Simulation summary

BeCuAgGeSe4 (I-4)
functional: DFT-r2SCAN
highest zone-center phonon frequency of the computed cell: 475.8 cm^-1
alloy formation enthalpy from the I-42m parent compounds BeCu2GeSe4 and BeAg2GeSe4: 15.72 meV atom⁻¹

B2 ScRh (Pm-3m)
functional: PET-OMAD-S (machine-learned potential)
longitudinal acoustic velocity (polycrystalline average): 5.207 km s⁻¹
shear sound speed (polycrystalline): 2.571 km s⁻¹
Debye temperature from elastic constants: 340.1 K
observed: Debye temperature = 409 K (CsCl type, calorimetric, extrapolated to 0 K)

graphane (CH) (P-3m1)
functional: MN12-SX
calculated minimum direct band gap: 4.355 eV

La5YAu4In2 (I4mm), on the lattice of La5YAu4Ag2
functional: DFT-PBEsol
remark: doubtful: the average over energy may be far from the value at the Fermi level itself, and can even change the other way
density of states within about 0.4 eV of the Fermi energy: 0.851 states/eV per atom

ordered CdS0.75Se0.25 (P3m1)
functional: r2SCAN0+SOC
calculated minimum direct band gap: 2.539 eV

Cs3La3Te5S (Cm)
functional: DFT-PBEsol
total (electronic + ionic) dielectric constant: 13.0

PtTeS (P3m1)
functional: r2SCAN+D3(BJ)
density of states within about 0.4 eV of the Fermi energy: 0.266 states/eV per atom
highest zone-center phonon frequency of the computed cell: 276.8 cm^-1

InAsSnS (R3m), on the lattice of InSbSnS
functional: DFT-HSE06
calculated energy band gap: 0.00 eV

BeCu2Br3Cl (Cm)
functional: DFT-r2SCAN
V/N: 22.9 Å³/atom

ordered Ga0.6Al0.4As0.2Sb0.8 (Imm2), -1.5% uniaxial strain along [010]
functional: DFT-PBEsol
E(ε) − E(0): 1.667 meV atom⁻¹
uniaxial stress (tension positive): -1.304 GPa

ordered SnS0.4Se0.6 (I4/mmm), on the lattice of Pb5S2Se3
functional: r2SCAN+rVV10+SOC
remark: doubtful: the gap is so narrow that the bands may be crossed or inverted
calculated energy band gap: 0.10 eV

AgCu2 (P63/mmc)
functional: HSEsol
calculated energy band gap: 0.00 eV